Calculated properties

HISS predicts that a (100) slab of Ga2Co5Mn (space group I4/mmm) (8.0 Å slab) (remark: doubtful) has a vacuum work function of 4.35 eV.

hybrid DFT (HSE06) predicts that Rb4Al3InGa2 (space group Imm2) has a formation energy referenced to the Imm2 phases of Rb4Al5In and Rb4InGa5 of -19.27 meV per atom.

DFT-PBEsol gives a Zn atom occupying an Ag lattice site in AgMo7 (space group C2/m) (on 1 of 4 sublattice sites) a substitutional energy of -1.19 eV.

hybrid DFT (HSE06) predicts that a neutral O vacancy (site 3 of 3) in ZrY2MgO6 (space group P2_1/c) (40-atom simulation cell) has a calculated maximum bandgap in the neighbourhood of the Fermi energy of 3.749 eV and a calculated energy gap between occupied and unoccupied states of 2.179 eV.

hybrid DFT (HSE06) gives the (001) surface of Y6AuAg5 (space group P2/m) (7.6 Å film) (remark: doubtful) a density of electronic states g(E) within roughly 0.2 eV on either side of the Fermi level of 0.751 states/eV per atom.

DFT (r2SCAN) predicts that the (101) surface of CrNi4 (space group I4/m) (8.7 Å film) has a density of electronic states g(E) within roughly 0.2 eV on either side of the Fermi level of 1.373 states/eV per atom.

hybrid DFT (HSE06) gives a (001) slab of MnSe2O5 (space group C2/c) (7.6 Å slab) a conduction band minimum below the vacuum level of 2.47 eV.

DFT (r2SCAN) gives a (001) slab of cubic BaSi2 (5.0 Å slab) an average nearest-neighbour interatomic distance of 2.633 Å, a slab thickness between the outermost nuclei of 3.573 Å and a separation of the closest pair of atoms of 2.311 Å.

DFT (r2SCAN) gives a P atom occupying an As lattice site (site 1 of 6) in Ga3In5As8 (space group Pmm2) (on 1 of 16 sublattice sites) a unit cell dimension a of 4.189 Å, a b-axis lattice constant of 8.381 Å, a cell length c of 11.88 Å, an average bond length at the dopant site (4 nearest neighbors) of 2.482 Å and a volume change per atom of -0.462 %.

DFT-PBEsol predicts that neutral antisite S on the Se sublattice (site 2 of 5) in a sheet of TaHf2SSe5 (27-atom simulation cell) (remark: doubtful) has a density of electronic states g(E) within roughly 0.4 eV on either side of the Fermi level of 0.367 states/eV per atom.

DFT-PBEsol predicts that RbBrF (space group Fmmm) has a volume of 26.2 Å^3/atom.

DFT-PBEsol predicts that Ag2TeSeS (space group Cm) has a volume of 24.3 Å^3/atom.